Calculated properties

formula & space group & system & measured & functional & remark & result \\
\hline
Hf2SSeTe2 & Pm, no. 6 & - & - & DFT-LDA & - & DOS within ~0.2 eV of EF 0.181 states/eV per atom \\
HfV3N4 & Pmm2 & on the lattice of HfNb3N4 & - & GGA-PBEsol & - & DOS within ~0.2 eV of EF 0.549 states/eV per atom; spin polarization ratio near the Fermi energy -7.49 %; largest single-site spin moment (m_max) 0.402 μB \\
TaWMo2P4 & Fmm2 & - & - & MS0 & - & average volume per atom 15 Å^3/atom \\
stannite Cu2HgSiTe4 & - & -0.8% strain applied along the [100] axis & - & GGA-PBEsol & without LO-TO splitting & top zone-centre optical mode 349 1/cm \\
Nb2Ni & I4/mcm, no. 140 & - & - & GGA-PBEsol & - & bulk modulus B 208 GPa \\
Y3HfO & Pm-3m, no. 221 & - & - & OFR2 & - & ΔHf -1.1 eV atom⁻¹ \\
Cd4ZnSe2Te3 & R3m, no. 160 & - & - & PET-OMat-S (machine-learned potential) & - & lowest q = 0 optical phonon frequency ν_opt (minus sign if imaginary) 22.47 1/cm \\
Sr6S5Se & C2/m, no. 12 & ε_biax = +0.75% in the (001) plane & - & MACE-MPA-0 (machine-learned potential) & - & lowest q = 0 optical phonon frequency ν_opt (minus sign if imaginary) 85.77 1/cm \\
2H graphite (carbon) & - & -1% strain applied along the [1-100] axis & unstrained C (graphite, P63/mmc): band gap = 0.0 eV (0 K) & GFN1-xTB (tight binding) & - & calculated bandgap 0.0 eV \\
SiGeO4 & P1, no. 1 & - & - & MACE-MPA-0 (machine-learned potential) & - & average volume per atom 16 Å^3/atom \\
Ge3SSeTe4 & P3m1, no. 156 & with the lattice vectors of Hf3SSeTe4 & - & rVV10 & - & avg. NN distance rNN 2.824 Å; average distance from the Ge site to its first coordination shell 2.879 Å \\
ScRhIn5 & P4/mmm, no. 123 & - & - & PET-OMAD-S (machine-learned potential) & - & average volume per atom 21 Å^3/atom \\
ZnHfN2 & I41/amd & - & - & GGA-PBEsol & - & ΔHf -1.1 eV atom⁻¹ \\
SnZrCl6 & R-3 & on the lattice of SnZrBr6 & - & HSEsol & - & lowest q = 0 optical phonon frequency ν_opt (minus sign if imaginary) -39.62 1/cm \\
BaGeAs2O8 & C2/m, no. 12 & ε_biax = +0.5% in the (001) plane & - & DFT-LDA & - & calculated smallest valence-to-conduction band gap at the same k-point 3.187 eV \\
Mg2GeSiP4 & I-4, no. 82 & - & - & GW (G0W0 from HSE06) & - & calculated bandgap 2.4 eV \\
Hf2CrN3 & Immm, no. 71 & ε_biax = +0.75% in the (001) plane & - & r²SCAN & - & average volume per atom 11 Å^3/atom \\
ScInGa2N4 & Cm & on the lattice of ScInAl2N4 & - & r²SCAN & - & avg. NN distance rNN 2.114 Å; avg. NN distance at the Ga site (6 neighbors) 2.138 Å \\
Cu2NiIn & P4/mmm, no. 123 & - & - & GGA-PBEsol & - & average volume per atom 13 Å^3/atom \\
Cu2Zn3O5 & R3m & - & - & GGA-PBEsol & - & DOS within ~0.2 eV of EF 0.555 states/eV per atom \\
CsAuZnSe2 & Cmme, no. 67 & - & - & AM05 & - & average volume per atom 29 Å^3/atom \\
BaGaSb & P3m1, no. 156 & - & - & DFT-LDA & doubtful: the gap is so narrow that the bands may be crossed or inverted & calculated bandgap 0.1 eV \\
SrCaAl & P4/nmm, no. 129 & - & - & PET-MAD-S 1.6 (machine-learned potential) & - & elastic stiffness coefficient c11 27.89 GPa; elastic stiffness coefficient c12 29.19 GPa; elastic stiffness coefficient c13 22.03 GPa; elastic stiffness coefficient c33 42.69 GPa; elastic stiffness coefficient c44 21.33 GPa \\
IrCuAl6 & P4/mmm, no. 123 & - & - & GGA-PBEsol & - & average volume per atom 14 Å^3/atom \\